Within HSE06+D3, Mo<sub>2</sub>SSe<sub>2</sub>Te in No. 6 is found to have a shortest distance from Se to its first shell of neighbours of 2.505 Å and a longest distance from Se to its first shell of neighbours of 2.519 Å.